First-principles data

WNbO4 (No. 65), (001)-plane biaxial strain: +1.5%; rev-vdW-DF2; average volume per atom: 12 Å³ per atom
RuCuAl4 (No. 129), (001)-plane biaxial strain: +1%; PET-OMat-S (machine-learned potential); average volume per atom: 17 Å³ per atom
ordered Na0.5Li0.5Ba3N (No. 187), (0001)-plane biaxial strain: +3%; RPBE; average volume per atom: 44 Å³ per atom
La2Sc2N3F3 (No. 6); SevenNet-l3i5+D3(BJ) (machine-learned potential); average volume per atom: 15 Å³ per atom
CuAl2B6 (No. 12); PET-OMat-S (machine-learned potential); average volume per atom: 8 Å³ per atom
AlB2P2Sb (No. 156), 10 GPa; PBE+D3(BJ); average volume per atom: 15 Å³ per atom
ordered In0.75Ga0.25Te0.5Se0.5 (No. 156), uniaxial strain ∥ [1-100]: -3%; PBE+D3(BJ); average volume per atom: 30 Å³ per atom
ordered GaSe0.5S0.5 (No. 186), (0001)-plane biaxial strain: -0.5%; BLYP+D3(BJ); average volume per atom: 23 Å³ per atom
BiS2 (No. 12), uniaxial strain ∥ [100]: +1.6%; MACE-MPA-0+D3(BJ) (machine-learned potential); average volume per atom: 23 Å³ per atom
SrCoNO2 (No. 123), uniaxial strain ∥ [110]: +0.8%; PET-OMat-S (machine-learned potential); average volume per atom: 12 Å³ per atom
TiPdPt2Si3Ge (Pm), -1.5% uniaxial strain along [001]; PET-OMat-S (machine-learned potential); average volume per atom: 16 Å³ per atom
Si3As4 (No. 176); PET-OMat-S (machine-learned potential); average volume per atom: 26 Å³ per atom